* K2PdZnCdCl8 (space group Cm): GGA-PBEsol (remark: doubtful: the cell and its end members may not have kept one structure) energy of mixing from K2PdZn2Cl8 and K2PdCd2Cl8 in the C2/m structure 9.119 meV/atom